Computed values

At the r2SCAN+rVV10 level, Te on Se's site in GeAsSe (Pnna) (remark: this charge state isn't settled) shows a Bader charge of the Te atom in charge state -2 of -0.27 e.